Simulation summary

[PBE0@PBE] α-cristobalite SiO2 [P43212]: calculated largest gap near E_F = 8.334 eV, calculated gap between the highest occupied and lowest unoccupied levels = 8.334 eV [lab value: SiO2 (amorphous, fused silica): band gap = 9.0 eV (298 K)]
[r2SCAN+D3(BJ)] trigonal SnPt3S2Se6 [P3m1], neutral missing platinum atom (VPt) (site 1 of 3), 36-atom simulation cell: mean radial displacement of the defect's first coordination shell (positive outward) = 0.146 Å, maximum atomic displacement in the host lattice = 0.353 Å
[LDA (VWN)] hcp Ru [P63/mmc], (0001) surface, 4.2 Å film: density of states N(E) averaged over approximately E_F ± 0.2 eV = 1.336 states/eV per atom
[DFT (LDA)] orthorhombic TaNb2BiO10 [Amm2], substitutional hafnium impurity at the niobium site (HfNb) (site 1 of 2), site fraction 1/4: total spin moment per cell = 0.999 μ_B, highest spin moment of any atom = 0.196 μ_B